First-principles data

With RPBE, we obtain for ScGe2 (Cmcm) (remark: −0.13 eV on another face) a ΔE_H (RPBE) of 0.17 eV.